First-principles data

monoclinic HfO2 (-111) surface, originally unterminated, in which S replaces O at 0.8 per square nanometre, recoil ejection of S from the surface, PKA: outermost S with 3 S–Hf bonds to the surface, E_PKA = 8.819 eV, direction: outward normal, cell: 1.31 nm², temperature: 0 K, one trajectory; r2SCAN molecular dynamics; magnetic moment within the S's atomic spheres (at 91.91 fs) 0.92 μB
amorphous InGaZnO4 (cooled at 270 K/ps), O atom (bonded to 1 In, 1 Ga and 1 Zn; 3.87 Å from the defect) at interstitial H (charge -1; as a hydroxyl; nearest metals Zn at 2.3 Å, Zn at 2.4 Å, In at 3.0 Å, Ga at 3.0 Å and In at 3.0 Å); r2SCAN (remark: such values missed their lab check; a learned potential made the glass; metals trap two of the electrons, and in HSE06 such forms are almost never as stable as charge +1); quadrupole coupling C_Q of ¹⁷O 3.89 MHz; field-gradient asymmetry η 0.65
bare Al(111), band of the skeletal bend at C bonded to Al and O (mixed with the skeletal bend at Al bonded to 9 Al and C; one mode per cell) at the reacting site after the step Ru(dmbd)(CO)3 → Ru(dmbd)(CO)2* + CO* (dmbd = 2,3-dimethylbutadiene), 1.1 nm² cell; rev-vdW-DF2 (remark: not checked against measurements; the product may have lower forms); infrared intensity (per cell, field normal to the surface) 0.2 km/mol
reaction WH2Cp2(g) + 4 H2(g) → W(s) + 5 C2H4(g); rev-vdW-DF2 (remark: this method missed its lab check, putting depositions too far uphill); electronic reaction energy -0.40 eV; reaction free energy with each gas at 1 bar (200 °C) -0.62 eV; reaction free energy with each gas at 1 bar (300 °C) -0.79 eV; reaction free energy with each gas at 1 bar (400 °C) -0.95 eV
amorphous SiO2 structure of typical density obtained via bond-switching moves, reaction Si-O + HBr → Si-Br + H-O of one molecule with one Si-O bond, breaking one 1.62 Å bond, chosen for its low saddle-point energy, between an attacked Si with 4 O ligands and a leaving O linking 2 Si at an angle of 122°; r2SCAN on r2SCAN+rVV10 geometries (remark: the same calculation in r2SCAN+rVV10 missed its lab check on reaction energies; the glass is a bond-switching model; the attacked bond doesn't fully break); reaction energy (from the free gas and the empty glass, negative if favourable) 0.71 eV
Ruddlesden-Popper Ca5Zr4O13, stress-free, space group Cmc21, the ideal Ruddlesden-Popper cell's axes a ≤ b; PBEsol on r2SCAN+rVV10 geometries (remark: not checked against measurements); mean Born effective charge of Ca along a 2.40 e; mean Born effective charge of Ca along b 2.40 e; mean Born effective charge of Ca along c 2.43 e; mean Born effective charge of Zr along a 5.79 e; mean Born effective charge of Zr along b 5.79 e; mean Born effective charge of Zr along c 5.45 e
amorphous Ga-Zn oxide (Ga:Zn = 1:2), O atom (bonded to 1 Ga and 2 Zn; 2.84 Å from the defect) at an O vacancy (charge +2; the missing O was bonded to 4 Zn; nearest metals Zn at 2.2 Å, Zn at 2.6 Å, Zn at 2.8 Å, Ga at 3.1 Å and Zn at 3.3 Å); LAK on r2SCAN geometries (remark: such values missed their lab check; a learned potential made the glass; includes a lasting rearrangement of the glass); quadrupole coupling C_Q of ¹⁷O 4.76 MHz
amorphous 10:1:1 indium-gallium-zinc oxide, Ga atom (bonded to 5 O; 2.84 Å from the defect) at an O vacancy holding one H (charge +1; as H on metal; the missing O was bonded to 2 Ga and 1 Zn; nearest metals Ga at 1.8 Å, Zn at 1.9 Å, Ga at 2.8 Å, Ga at 3.2 Å and In at 3.5 Å); r2SCAN (remark: such values missed their lab check; a learned potential made the glass); quadrupole coupling C_Q of ⁷¹Ga 23.5 MHz; field-gradient asymmetry η 0.20
rutile TiO2, clean (110) surface, ordered monolayer of the alcohol C18H38O (R-OH → RO* + H*, R = octadecyl, H* on a surface anion), 2-molecule cell, 5.23 molecules/nm²; rev-vdW-DF2 (remark: this kind of calculation missed its lab check; sensitive to the slab's thickness; such changes were mostly too negative; not every molecule is bonded to the surface; protons moved, so the layer isn't quite the equation's product); change in work function on coating (the step in the vacuum level, with no band bending) -1.64 eV
parallel two-layer stack with PtSe2 (AbC) below and MgCl2 (AbC) above, sites labeled bottom to top, uppercase for anions and lowercase for cations, strained to the same lattice parameter; optB86b-vdW (remark: not checked against measurements); valence band maximum relative to the vacuum above -5.532 eV; conduction band minimum relative to the vacuum above -4.231 eV
monoclinic gallia, As_O defect, threefold-coordinated O site (two tetrahedral Ga neighbors), -1 charge state, As relaxed off-site; HSE06 (partly with r2SCAN force constants) + T-matrix (remark: not checked against measurements; the defect's scattering is probably a little low; a charged defect's resonance can depend on the cell's size); lowest resonant phonon-scattering frequency (sharp or broad, from the scattering phase shifts) 2.5 THz
IrAl in Pm-3m, K_Ir defect; r2SCAN; Bader charge of K 0.40 e; magnetic moment of K 0 μB; relaxation volume 11.4 Å³; shortest K-Al distance 2.69 Å; shortest K-Ir distance 3.03 Å
HZO (HfZrO4) in P21, Ca_Zr defect, atomically ordered alloy; r2SCAN with HSE06 band edges + a polaron self-interaction correction (remark: a charge may not be stable; such peaks were too low in GaN); emission peak if radiative (electron capture at charge -1) 3.55 eV
alpha-Al2O3 in R-3c, Rh on Al's site, charge -3, spin 1/2, about C1 symmetry, nucleus: Rh with 3 O at 2.05 to 2.12 Å and 1 Al at 2.29 Å, part of the defect and with the most spin; DD-PBE0 on HSE06 geometries (remark: this charge is never the stable one); net spin on the atom (in its Voronoi cell) 0.864 electrons
indium(III) phosphide (InP) in F-43m, ordered alloy formed by replacing 1 out of every 8 In atoms with Mg, In7MgP8 (F-43m), uncharged cell; PBEsol; mean lattice constant a (of the host's cell) 5.865 Å
SiO2-covered Si(001) (model #4), Si atom (bonded to 1 F at 1.57 Å and 3 O at 1.61 to 1.62 Å; bonded to the added F; 3.4 Å into the amorphous SiO2 from the interface) at a Si dangling bond (backed by three O) with added F (charge 0; 2.6 Å into the amorphous SiO2 from the interface) in a stack; r2SCAN ΔSCF on HSE06 geometries (remark: atoms' shifts narrowly missed their lab check; one small model of the interface; the frozen core made Si's shifts 12% too large in test molecules; includes this model's interface dipole); core-level Si 2p binding-energy shift (relative to the mean line inside the Si without the defect) 4.24 eV
Ti3SiC2 in P63/mmc, Au on Ti's site, the lowest of the inequivalent sites; r2SCAN (remark: not checked against measurements); solution energy (against bulk Au and bulk Ti) 4.44 eV
tungsten disilicide (WSi2), step running along the [3-31] direction on the (110) facet, C11b structure, unreconstructed, monolayer-high step; RPBE on rescaled PBEsol geometries (remark: not checked against measurements; fitted to a few narrow terraces); step-step repulsion coefficient A (in an energy per length of A/w² for terraces of width w) 525 meV Å
the gas-phase protolysis SiH3N(CH3)2 + PH3 → CH3N(CH3)SiH2PH2 + H2; transition-state theory with Eckart tunneling on PW6B95-D3(BJ)//ωB97X-D3(BJ) (remark: the same calculation in ωB97M-V missed its lab check on rates); log10 of the rate constant in cm³ molecule⁻¹ s⁻¹ (100 °C, high-pressure limit) -42.5; log10 of the rate constant in cm³ molecule⁻¹ s⁻¹ (200 °C, high-pressure limit) -36.6; log10 of the rate constant in cm³ molecule⁻¹ s⁻¹ (300 °C, high-pressure limit) -32.7; log10 of the rate constant in cm³ molecule⁻¹ s⁻¹ (400 °C, high-pressure limit) -30.0
heavily Zn-doped GaAlAs2 (P-4m2) with 6.25% substitution on the Ga sublattice (6.8×10²⁰ cm⁻³), chemically ordered alloy, periodic neutral impurities, r2SCAN lattice of the undoped host, spin-orbit coupling neglected; HSE06 on r2SCAN geometries (remark: this method missed its lab check); rise of the absorption edge 0.243 eV; optical effective mass of the holes 0.473 m_e; unscreened plasma energy 1.41 eV
perovskite-type BaTiO3 co-doped on the Ti sublattice with 1 In and 1 Ta per 8 formula units, space group Cm, lowest-energy configuration sampled, fully relaxed at zero pressure; LDA (remark: not checked against measurements); calculated band gap 2.0 eV
a shorted capacitor of wurtzite Al0.67Sc0.33N (0001) between Ti-ended TiN(111) electrodes, 8 cation planes thick, ordered alloy with zigzag chains of the rarer cation, rock-salt TiN strained to fit the film, single domain, with 1/3 O added for each outermost cation at its top interface, polarized toward the top interface, at the interface that the polarization points toward; r2SCAN+rVV10 (remark: not checked against measurements; the electrode is strained by up to 5.6%); greatest height of the film's O beyond its outermost cations 1.69 Å
GaAlAs2 (P-4m2) with Be on 6.25% of the Al sites (6.8×10²⁰ cm⁻³), ordered alloy, periodic array of neutral dopants, at the undoped r2SCAN lattice, no spin-orbit coupling; HSE06 on r2SCAN geometries (remark: not checked against measurements); energy of the conduction valley at Γ relative to the band edge (undoped host) 0.051 eV; change on doping in the energy of the conduction valley at Γ relative to the band edge 0.006 eV; energy of the conduction valley at 0.94 of the way from Γ to M relative to the band edge (undoped host) 0.254 eV; change on doping in the energy of the conduction valley at 0.94 of the way from Γ to M relative to the band edge 0.014 eV
otherwise clean Al0.25Ga0.75N(10-10), reaction NH3(g) + CH3* → NH2* + CH4(g) (exchange with a surface group; the molecule's H atom bonds to the surface group's C atom, and the rest of the molecule stays on the surface) at a surface Ga atom, a neighbouring N bears H, 1.29 nm² cell; rev-vdW-DF2//r2SCAN+rVV10 (remark: not checked against measurements; a higher saddle may lie on the way; one random arrangement of the alloy; the barrier may be largely the molecule's release from another site; the saddle covers only a later part of the step; the saddle covers only part of the step); reverse barrier (from the adsorbed products) 0.55 eV
wet-etch cleavage of the Si-O bond of Si(CH2NH2)(OH)2-OSiH3 by HF2⁻ in water (cluster stand-in for a low-k film or silane monolayer), 1 M etchant, 3 more waters treated explicitly, associative channel; ωB97M-V/SMD//B3LYP-D4 (remark: this method missed its lab check); Gibbs energy of the reactant complex relative to the separated reactants (25 °C) -16.6 kJ/mol; Gibbs energy of the first transition state relative to the separated reactants (Si-F forms, 25 °C) -2.5 kJ/mol; Gibbs energy of the intermediate relative to the separated reactants (adduct, 25 °C) -23.1 kJ/mol; Gibbs energy of the second transition state relative to the separated reactants (Si-O breaks, 25 °C) 25.8 kJ/mol; Gibbs energy of the product complex relative to the separated reactants (25 °C) -1.2 kJ/mol
hydroxylated hexagonal La2O3(0001) with a surface OH concentration of 10.0 × 10¹⁴ cm⁻², reaction O-TaCl4* + H2O → O-TaCl3(OH)* + HCl (co-reactant's ligand exchange; following O-H* + TaCl5 → O-TaCl4* + HCl; the grafted Ta is bonded to two O of the surface; one surface proton has also moved), 1.20 nm² supercell; HSE06-D3(BJ)//r2SCAN+rVV10 (remark: not checked against measurements; that state lies past the path's highest saddle); adsorption energy before reaction (negative if bound) -0.81 eV
Si0.5Ge0.5(100)-(2×1), with one Cl on each dimer atom, etch step (*Si)SiCl3 + Cl(g) → *Si• + SiCl4(g) (Cl• breaking the last Si-Si back bond; once the site has reacted with 2 Cl2), at a site where one Si atom starts bonded to Cl at 2.05, Cl at 2.06, Cl at 2.06, Si at 2.46 Å, 1.22 nm² cell; RPBE//r2SCAN+rVV10 (remark: not checked against measurements; includes the strain of a crowded layer; one random arrangement of the alloy); desorption energy of the gaseous product -0.21 eV
Zr(CH3O)(MeCp)2(CH3) adsorbed on Si-terminated ZrSi2(021) (axes c < a < b); rev-vdW-DF2; C-O bond length within the adsorbate 1.41 Å
amorphous 3:2:1 indium-gallium-zinc oxide, In atom (bonded to 6 O; 3.82 Å from the defect) at an O vacancy holding two H (charge 0; as two H on metals; the missing O was bonded to 1 In and 2 Ga; nearest metals Ga at 2.1 Å, In at 2.1 Å, Ga at 2.4 Å, Ga at 3.2 Å and In at 3.7 Å); LAK on r2SCAN geometries (remark: such values missed their lab check, which had only other elements; a learned potential made the glass); quadrupole coupling C_Q of ¹¹⁵In -180 MHz
rhombohedral LaAlO3 in R-3c, Sr on La's site next to a vacancy of O, charge +1, atom: Sr with 11 O at 2.58 to 2.79 Å and 3 Al at 3.20 to 3.26 Å, part of the defect; PBEsol ΔSCF on r2SCAN geometries (remark: such values missed their lab check, which had only other elements); core-level Sr 3d binding-energy shift (relative to Sr on La's site at charge -1) 0.37 eV
diamond(111) with a full monolayer of H, one on each top C, N atom (in C6H18HfN3; bonded to 2 C and Hf; one of 3 alike) of the adsorbed product of the step C-H* + Hf(NMe2)4 → C-Hf(NMe2)3* + HNMe2, adsorbate coverage of 1.14 per nm²; r2SCAN ΔSCF on r2SCAN+rVV10 geometries (remark: not checked against measurements; the product may have lower forms); core-level N 1s binding-energy shift (relative to N bonded to 2 C and Hf in gaseous Hf(NMe2)4) -0.45 eV; initial-state part of the N 1s shift (relative to N bonded to 2 C and Hf in gaseous Hf(NMe2)4) 0.69 eV; final-state (screening) part of the N 1s shift (relative to N bonded to 2 C and Hf in gaseous Hf(NMe2)4) -1.14 eV
hexagonal gallium(III) nitride, Au_i defect, charge +2, spin 1/2, about Cs symmetry, nucleus: Ga with 4 N at 1.90 to 2.01 Å and 1 Ga at 2.73 Å, 5.69 Å from the atom with the most spin; DD-PBE0 on HSE06 geometries (remark: the isotropic part lacks core polarization); isotropic ⁶⁹Ga hyperfine coupling a -4.63 MHz; axial ⁶⁹Ga hyperfine coupling b (A∥ = a + 2b) -0.34 MHz